{"formula": "cluster of 3 Cu atoms on Si(100)-(2×1) whose dimers each bear one NH₂ group and one H atom, with the NH₂ groups confined to one side of the row", "xc": "r2SCAN+rVV10", "remark": "this method missed its lab check; reactions weren't searched for, so a lower one may exist", "energy of a form that breaks surface bonds, relative to the lowest intact form [eV]": -0.30}